Simulation summary

crystal & system & functional & remark & result \\
\hline
Pca2_1 HfO$_2$ (111) slab in vacuum (3 cation layers) & spontaneous polarization along c, (1×2) supercell, 1 O²⁻/90 Å² shifted from the − face to the + face & one-shot HSE06 on r2SCAN+rVV10 orbitals and geometries & not checked against measurements & E$_{surf}$ (mean of both faces) 1.31 J m-2; energy with respect to the bulk monoclinic (P21/c) phase 683.8 meV per cation; bulk energy of the parent phase with respect to monoclinic P21/c bulk 71.9 meV per cation; energy change relative to the bare film per pair of surface charges added (negative = favorable) 0.223 eV; ionisation potential shift relative to the clean slab (measured from the bulk valence band maximum, averaged over the two faces) -0.03 eV \\
antipolar Pbca ZrO$_2$ (211) slab in vacuum (4 cation layers) & indices in the a, b, c = 10.1, 5.3, 5.1 Å setting, adsorbate-free & LDA on r2SCAN+rVV10 geometries & not checked against measurements & E$_{surf}$ (mean of both faces) 1.44 J m-2; energy with respect to the bulk monoclinic (P21/c) phase 536.5 meV per cation; bulk energy of the parent phase with respect to monoclinic P21/c bulk 26.4 meV per cation; absolute difference in E$_{vac}$ between the top and bottom surfaces 0.00 eV \\
freestanding (010)-oriented monoclinic Hf$_{0.5}$Zr$_{0.5}$O$_2$ (P21/c) thin film with a thickness of 6 cation layers & alternating Hf/Zr layers, coverage of 2 NH$_3$ per 27 Å² surface cell on each side & HSE06 on r2SCAN+rVV10 geometries & not checked against measurements & E$_{surf}$ (mean of both faces, relative to the crystal and free NH3 at 0 K) 0.78 J m-2; E − E$_{ref}$ (ref.: bulk monoclinic P21/c with isolated NH$_3$ at 0 K) 215.3 meV per cation; ΔE$_{ads}$ per NH$_3$ vs. the bare slab (exothermic if negative) -0.477 eV \\